Computed values

We ran r2SCAN+D3(BJ) on C4H9Sb7 [P2_1/m, No. 11] (remark: doubtful: the cells may differ in a second way, such as a distortion that only some of them made, so their differences needn't come from the stated change) and found that its V/N is 18.3 A^3/atom.
When VS2 [P42/mnm] (+2.25% shear strain between [001] and [110]) is calculated with rSCAN, the electronic density of states near the Fermi level (within about 0.2 eV) is 0.831 states/eV per atom.
We ran TPSSh on InAl6P7 [R3m, No. 160] (+2% uniaxial deformation along [11-20]) and found that its calculated VBM–CBM gap is 1.50 eV.
We ran vdW-DF on Ti2Si2O7 [C2/m, No. 12] (+1.5% uniaxial deformation along [010]) and found that its calculated VBM–CBM gap is 0.00 eV.